DFT results

Crystal	Space group	System	Method	Calculated E_g [eV]
WMo2C3	P-6m2	+2% uniaxial strain along [1-100]	DFT-PBEsol	0.00
tetragonal CdAuSb	P4/nmm	at 3 GPa	vdW-DF-cx	0.00